DFT results

Q: What does r2SCAN+rVV10 give for AlSiOx glass (Al:Si = 79:21) (remark: a learned potential made the glass)?
A: The density is 3.030 g/cm3, the E-modulus is 134 GPa, the cation coordination number (mean) is 4.44, the bond length (mean) is 1.780 angstrom and the energy of formation is -3.14 eV/atom.

Task: estimate the DFT-r2SCAN result for amorphous Hf45Nb29Zr26 oxide (remark: a learned potential made the glass).
Answer: ε(0) 21.7

Task: estimate the r2SCAN with HSE06's shift result for amorphous Sn30In28Zn24Ga18 oxide (remark: a learned potential made the glass).
Answer: refractive index n at λ = 633 nm 2.066

Q: What does r2SCAN+rVV10 give for Al₀.₅₃Ge₀.₂₈Na₀.₁₄Ti₀.₀₅Ox glass (remark: a learned potential made the glass)?
A: The density is 3.470 g/cm3, the E-modulus is 96.0 GPa, the cation coordination number (mean) is 4.66, the bond length (mean) is 1.919 angstrom and the energy of formation is -2.65 eV/atom.

Task: estimate the r2SCAN+rVV10 result for HfSiTaOx glass (Hf:Si:Ta = 85:10:5) (remark: a learned potential made the glass).
Answer: density 8.908 g/cm3, E-modulus 152 GPa, cation coordination number (mean) 6.22, bond length (mean) 2.071 angstrom and energy of formation -3.61 eV/atom

Task: estimate the r2SCAN+rVV10 result for InMgSnOx glass (In:Mg:Sn = 83:12:5) (remark: a learned potential made the glass).
Answer: density 6.517 g/cm3, E-modulus 114 GPa, cation coordination number (mean) 5.48, bond length (mean) 2.140 angstrom and energy of formation -1.88 eV/atom

Q: What does r2SCAN+rVV10 give for Ag–As–Se glass (24 at.% Ag, 25 at.% As and 51 at.% Se) (remark: a learned potential made the glass)?
A: The density is 5.715 g/cm3, the E-modulus is 26.8 GPa, the average number of nearest neighbors per atom is 3.65, the bond length (mean) is 2.609 angstrom and the energy of formation is -0.0440 eV/atom.

Task: estimate the DFT-r2SCAN result for amorphous Si63Ta30Ti7 oxide (remark: a learned potential made the glass).
Answer: ΔEf -2.941 eV/atom

Task: estimate the DFT-r2SCAN result for amorphous Si54Zr40Al6 oxide (remark: a learned potential made the glass).
Answer: ε(0) 9.52

Q: What does r2SCAN+rVV10 give for amorphous La68Si17Hf15 oxynitride with 9% N (remark: a learned potential made the glass)?
A: The density is 6.227 g/cm3, the E-modulus is 86.6 GPa, the cation coordination number (mean) is 6.10, the bond length (mean) is 2.342 angstrom and the energy of formation is -3.43 eV/atom.

Q: What does DFT-r2SCAN give for Si₀.₆₄Ge₀.₃₁P₀.₀₅Ox glass (remark: a learned potential made the glass)?
A: The ε(0) is 4.55.

Q: What does DFT-r2SCAN give for HfTiOx glass (Hf:Ti = 71:29) (remark: a learned potential made the glass)?
A: The ε(0) is 21.4.

Q: What does DFT-r2SCAN give for amorphous Ti66La20Nb14 oxide (remark: a learned potential made the glass)?
A: The ε(0) is 27.1.

Q: What does r2SCAN+rVV10 give for indium tin gallium oxide glass (In₀.₄₁Sn₀.₃₆Ga₀.₂₃O₁.₆₈) (remark: a learned potential made the glass)?
A: The density is 6.433 g/cm3, the E-modulus is 120 GPa, the cation coordination number (mean) is 5.54, the bond length (mean) is 2.074 angstrom and the energy of formation is -1.82 eV/atom.

Q: What does r2SCAN+rVV10 give for B–C–N glass (78 at.% B, 15 at.% C and 7 at.% N, 2.372 g/cm3) (remark: a learned potential made the glass)?
A: The E-modulus is 335 GPa, the average number of nearest neighbors per atom is 4.96, the bond length (mean) is 1.725 angstrom, the energy of formation is 0.0961 eV/atom and the pressure P is -5.2 GPa.

Task: estimate the r2SCAN with HSE06's shift result for Al₀.₆Ba₀.₄Ox glass (remark: a learned potential made the glass).
Answer: calculated E_Tauc 4.96 eV and refractive index n at λ = 633 nm 1.726

Task: estimate the DFT-r2SCAN result for amorphous Fe39B33Co28 (remark: a learned potential made the glass).
Answer: density 7.419 g/cm3, average number of nearest neighbors per atom 11.8, bond length (mean) 2.367 angstrom and energy of formation -0.0328 eV/atom

Q: What does r2SCAN with HSE06's shift give for titanium hafnium oxide glass (Hf/(Ti+Hf) = 0.09) (remark: a learned potential made the glass)?
A: The calculated E_Tauc is 4.00 eV and the refractive index n at λ = 633 nm is 2.383.

Task: estimate the DFT-r2SCAN result for Sn₀.₄Ga₀.₃₆Al₀.₂₄Ox glass (remark: a learned potential made the glass).
Answer: ε(0) 12.1

Task: estimate the r2SCAN+rVV10 result for amorphous Al58La16Mg14Ti12 oxide (remark: a learned potential made the glass).
Answer: density 3.881 g/cm3, E-modulus 113 GPa, cation coordination number (mean) 5.01, bond length (mean) 2.015 angstrom and energy of formation -3.30 eV/atom

Task: estimate the r2SCAN+rVV10 result for amorphous Hf56Al37Si7 oxide (remark: a learned potential made the glass).
Answer: density 7.157 g/cm3, E-modulus 147 GPa, cation coordination number (mean) 5.64, bond length (mean) 1.995 angstrom and energy of formation -3.49 eV/atom

Task: estimate the r2SCAN with HSE06's shift result for Ga–Ge–Te–Se glass (20 at.% Ga, 34 at.% Ge, 30 at.% Te and 16 at.% Se) (remark: a learned potential made the glass).
Answer: refractive index n at λ = 1550 nm 3.883

Q: What does r2SCAN with HSE06's shift give for Zr₀.₆₁Ti₀.₂₃La₀.₁₆Ox glass (remark: a learned potential made the glass)?
A: The calculated E_Tauc is 4.53 eV and the refractive index n at λ = 633 nm is 2.186.

Q: What does r2SCAN with HSE06's shift give for Si₀.₈₇₃N₀.₁₂₇:H glass (37 at.% H, 2.044 g/cm3) (remark: a learned potential made the glass; this method failed a lab check: refractive index)?
A: The refractive index n at λ = 633 nm is 3.187.